DFT results

Calculations on SrZn2O3 (space group Cmc21) with r²SCAN (remark: without LO-TO splitting) yield a top optical phonon of 567 cm-1.

With r²SCAN+rVV10, we obtain for SrFe2P2 (space group I4/mmm) a net moment of 0.00 μB/atom.

With r²SCAN, we obtain for Sr2Ru3O8 (space group C2/m) a largest atomic moment of 1.06 μB, a magnetisation of 0.00 T and a lead of parallel spins over the best other order of -75 meV per magnetic atom.

Calculations on Ce3Pt3Sb4 (space group I-43d) with perturbation theory (r²SCAN) yield an electronic permittivity, as AMSET was given it of 38.9.

Calculations on Nb5Se4 (space group I4/m) with r²SCAN yield a spin polarisation of the current, negative for the minority spin of 0.00 %, a lowest plasma frequency of any direction of 2.65 eV, a highest plasma frequency of any direction of 3.62 eV, a resistivity times mean free path of 21.8 10⁻¹⁶ Ω m², a resistivity times mean free path, along the best axis of 15.1 10⁻¹⁶ Ω m² and a resistivity times mean free path, along the worst axis of 28.0 10⁻¹⁶ Ω m².

With HSE06+D3, we obtain for In2Se3 (space group P-3m1) a net moment of 0.00 μB/atom.

With PBEsol, we obtain for V3GeN (space group Cmcm) a density of 6.90 g/cm³, an energy above competing phases of 6 meV/atom and a states at Fermi level of 0.80 per eV per atom.

With Eliashberg theory (on r²SCAN's linear response, with PBEsol's spin-orbit correction), we obtain for ZrNbHgC (space group P63mc) (spin-orbit: if heavy) a coherence length without defects in r2SCAN, with any correction for spin-orbit coupling of 609 nm and a product of λ and the phonons' mean square energy in r2SCAN, with any correction for spin-orbit coupling of 394 meV².

With r²SCAN, we obtain for the Na2HfWO6 (01-12) surface (space group R-3) (remark: may be polar) a surface energy of 1.38 J/m2.

Calculations on nitratine (NaNO3) with HSE06 yield a calculated least direct gap of 5.36 eV.

Calculations on V3N2 (space group R-3c) with r²SCAN with the coupling to phonons yield a Sommerfeld coefficient γ in r2SCAN, with any correction for spin-orbit coupling of 15.66 mJ/(mol K²).

With a fit to the RPA's screening (on r²SCAN's bands), we obtain for AlGeO3 (space group P-31m) an inverse range of the screening of 1.38 Å⁻¹.

With r²SCAN, we obtain for the AgCdInS3 (112) surface (space group Cm) a surface energy of 0.46 J/m2.

With r²SCAN, we obtain for Rb3Pd4F12 (space group Im-3m) a density of 5.00 g/cm³, an energy above competing phases of 31 meV/atom, a cohesive energy of 3.52 eV/atom and a states at Fermi level of 0.42 per eV per atom.

With r²SCAN+DMFT at 600 K with U = 11 eV and no U on the anions, paramagnetic, at long wavelengths, we obtain for CoTi2O5 (space group Cmcm) (u: 11.0, double counting: following, bands: r2scan, kelvin: 600, wavelength: 633) a long-wave refractive index by DMFT of 2.24.

With r²SCAN+U+rVV10, we obtain for Ba2TiOF6 (space group Cc) (remark: or more) an electron mass in the heaviest direction of 50 mₑ and a hole mass in the heaviest direction of 50 mₑ.

With HSE06, we obtain for Sc6MoO12 (space group R-3) a lattice thermal conductivity along a at 300 K by the Boltzmann equation in HSE06 of 3.87 W/(m K), a lattice thermal conductivity along b at 300 K by the Boltzmann equation in HSE06 of 3.87 W/(m K), a lattice thermal conductivity along c at 300 K by the Boltzmann equation in HSE06 of 5.45 W/(m K), a free path beyond which half of the heat is carried at 300 K by the Boltzmann equation in HSE06 of 34.5 nm, a mean lattice thermal conductivity with one isotope of each element at 300 K by the Boltzmann equation in HSE06 of 4.40 W/(m K) and a share of the heat-carrying phonons' scattering that is by four-phonon collisions at 300 K by the Boltzmann equation in HSE06 of 10.3 %.

With r²SCAN+rVV10, we obtain for SrAs (space group P-62m) a density of 4.42 g/cm³, an energy above competing phases of -23 meV/atom and a cohesive energy of 3.80 eV/atom.

With r²SCAN+U, we obtain for KMnPO4 (space group P-1) a largest atomic moment of 4.12 μB, a magnetisation of 0.00 T and a lead of parallel spins over the best other order of -4 meV per magnetic atom.

With Boltzmann equation in r²SCAN+U, we obtain for Ni6O7 (space group P-1) (remark: without scattering by spins) a ratio of the lattice thermal conductivity in r2SCAN+U at 300 K in the best direction to that in the worst of 1.26, a lattice thermal conductivity in r2SCAN+U at 300 K in the worst direction of 8.30 W/(m K) and a mean lattice thermal conductivity at 300 K by the Boltzmann equation in r2SCAN+U of 9.70 W/(m K).

Calculations on Co5Ni (space group C2/m) with r²SCAN yield a largest atomic moment of 1.97 μB, a magnetisation of 1.79 T, a size of the spin polarisation at Fermi level of 71 % and a lead of parallel spins over the best other order of 130 meV per magnetic atom.

Calculations on BaLaCuSe3 (space group Pnma) with Boltzmann equation in r²SCAN yield a share of the lattice thermal conductivity that is tunnelling between modes at 300 K by the Boltzmann equation in r2SCAN of 14.05 %, a ratio of the best direction's lattice thermal conductivity to the worst's at 300 K by the Boltzmann equation in r2SCAN of 2.08, a lattice thermal conductivity in its worst direction at 300 K by the Boltzmann equation in r2SCAN of 0.86 W/(m K), a mean width of the phonons, as a share of their frequency, at 300 K by the Boltzmann equation in r2SCAN of 5.33 % and a mean lattice thermal conductivity in r2SCAN at 300 K of 1.23 W/(m K).

Calculations on defect chalcopyrite ZnAl2Te4 with HSE06 with spin-orbit coupling where it matters, at 300 K yield a density-of-states mass of the holes in HSE06 of 0.82 mₑ.

Calculations on Sn2O3 (space group R-3) with vdW-DF3-opt2 yield a net moment of 0.00 μB/atom.